* Ni₂GeSi [Pmc2₁, orthorhombic]: RPBE density of electronic states g(E) within roughly 0.2 eV on either side of the Fermi level 0.283 states/eV per atom
* PbSnPF [Amm2, orthorhombic]: DFT-LDA density of electronic states g(E) within roughly 0.2 eV on either side of the Fermi level 0.256 states/eV per atom, average v_F 5.324 10⁵ m/s
* CuSnO₂, sheet: DFT-LDA (remark: doubtful) density of electronic states g(E) within roughly 0.2 eV on either side of the Fermi level 0.225 states/eV per atom
* AgAl3 [Cmmm]: DFT (PBEsol) density of electronic states g(E) within roughly 0.2 eV on either side of the Fermi level 0.353 states/eV per atom